DFT results

Within r²SCAN, Ga3AlSb4 [P-43m] is found to have a band edge's slope at 300 K (conduction edge at a fixed lattice) of -0.14 meV/K, a band edge's zero point shift (conduction edge at a fixed lattice) of -13 meV and a band edge's shift at 300 K (conduction edge at a fixed lattice) of -48 meV. orthorhombic LaRhO3 was studied in r²SCAN, where its static permittivity equals 21.1.